First-principles data

When Sr$_{3}$Zr$_{2}$O$_{7}$ (space group No. 139) is calculated with DFT-PBEsol, the calculated bandgap energy is 3.17 eV.
When IrPt (space group No. 166) (-1.5% biaxial strain in the (10-10) plane) is calculated with DFT (LDA), the calculated bandgap energy is 0.00 eV.
We ran HSE06@PBE on C$_{2}$Si$_{3}$O$_{10}$ (space group No. 5) and found that its calculated bandgap energy is 7.78 eV.
When W2Se3Te (space group P-3m1) is calculated with r2SCAN+rVV10, the calculated bandgap energy is 0.79 eV.